At the r2SCAN level, Na3Ba2Th3F18 (Im-3m) shows an E_f of -4.0 eV atom⁻¹.
According to r2SCAN, HeLi4Mg2Zr4As2P6 (P1) (no spin) has an E_f of -0.9 eV atom⁻¹.
According to r2SCAN, Fe3CuAl4 (P4/mmm) has an E_f of -0.2 eV atom⁻¹.
At the r2SCAN level, cubic Cu7YO12 (Im-3, cubic) shows an E_f of -1.0 eV atom⁻¹.